DFT results

crystal & symmetry & functional & remark & result \\
\hline
Ga1 Mn1 Pt3 & C2/c & r²SCAN & - & DOS at the Fermi level 0.35 per eV per atom \\
Al1 La2 O1 Sr1 & P4/mmm & r2SCAN+rVV10 & - & volume-specific absorption cross-section σ_abs/V of a small sphere in H₂O (400–700 nm) 26 μm²/μm³; volume-specific absorption cross-section σ_abs/V of a small sphere in H₂O (700–1350 nm) 4.7 μm²/μm³ \\
Al1 Co2 Zn1 & P4/mmm & r²SCAN & - & interband ε_2 at 3 eV 11; interband ε_2 at 5 eV 10 \\
Bi1 Ge5 La8 & I-4 & r²SCAN & - & La 5d PDOS per atom integrated over occupied states 2.0; La 4f PDOS per atom integrated over occupied states 0.1; centroid of the occupied La 4f PDOS (E_F = 0) -1.39 eV; Ge 4s PDOS per atom integrated over occupied states 1.4; centroid of the occupied Ge 4s PDOS (E_F = 0) -7.82 eV; Ge 4p PDOS per atom integrated over occupied states 3.0 \\
Eu2 Nb1 O7 Sc1 & Imma & r2SCAN shifted to the HSE06 gap & - & a-axis refractive index at 589 nm 2.21; refractive index along the b axis at 589 nm 2.14; refractive index n_c at 589 nm 2.19 \\
barium hexafluoroplatinate(IV) (BaPtF6) & R-3m & r²SCAN & - & compression modulus 57 GPa \\
Al1 Mn2 W1 & P4/mmm & r2SCAN+SOC & - & magnetocrystalline anisotropy energy per unit volume 7.55 MJ/m³; magneto-crystalline anisotropy energy E_MCA 1.3 meV per magnetic atom \\
BaPd5Ga2 & Immm & r²SCAN & metallic, and in good metals electrons carry most of the heat & bulk/shear modulus ratio 2.52; compressional wave velocity 4.10 km/s; v_t 2.09 km/s; average elastic wave velocity v_m 2.34 km/s; Debye temperature θ_D 264 K; glass limit of κ_lat 0.66 W/(m K) \\
K1 P1 S4 Sn1 & P21/c & r²SCAN & - & K 3p PDOS per atom integrated over occupied states 6.0; VBM-referenced center of mass of the occupied K 3p partial DOS -13.59 eV; Sn 5s PDOS per atom integrated over occupied states 1.9; VBM-referenced center of mass of the occupied Sn 5s partial DOS -4.92 eV; Sn 5p PDOS per atom integrated over occupied states 1.6; P 3p PDOS per atom integrated over occupied states 2.8 \\
Tl2HgSnS4 & I-42m & HSE & - & calculated smallest valence-to-conduction band separation at the same k-point 1.50 eV; calculated energy gap including spin-orbit interaction 1.27 eV; calculated direct band gap with SOC 1.27 eV \\
Ag1 As2 Ca1 Cu2 & P-3m1 & r²SCAN & - & ρ × λ (worst axis) 36.4 ×10⁻¹⁶ Ω m² \\
Ag2 Br8 In1 Pb1 & P2/m & HSE & - & calculated band gap in one spin channel 2.42 eV \\